First-principles data

formula; space group; functional; static dielectric constant
half-Heusler AsLiMg; -; hybrid DFT (HSE06); 11.6
delafossite copper gallium oxide; R-3m, No. 166; DFT (r2SCAN); 9.8